Computed values

Compound, Symmetry, Case, Method, Result
PdSnF6, P-31c, at 300 K, DFT-r2SCAN, 50% thermal conductivity accumulation frequency at 100 nm grain size 55 cm⁻¹; 90% thermal conductivity accumulation frequency at 100 nm grain size 140 cm⁻¹
ScAg2Al intermetallic, No. 225, -, DFT-r2SCAN, plasma frequency 4.9 eV; root mean square electron velocity on the Fermi surface 0.64 ×10⁶ m/s; density of states at the Fermi level for both spins 0.39 per eV per atom; λe-ph 0.32; electron–phonon transport coupling constant λtr 0.35; median phonon energy weighted by α_tr²F(ω)/ω 9.2 meV
YRhB4 (yttrium rhodium boride), No. 55, -, DFT-r2SCAN, one-dimensional rms displacement of Y atoms at 298 K 0.055 Å; one-dimensional rms displacement of Rh atoms at 298 K 0.053 Å; one-dimensional rms displacement of B atoms at 298 K 0.064 Å
MgSe2 (magnesium selenide), No. 58, -, DFT-r2SCAN, cv at 298 K 0.385 kJ/(kg K)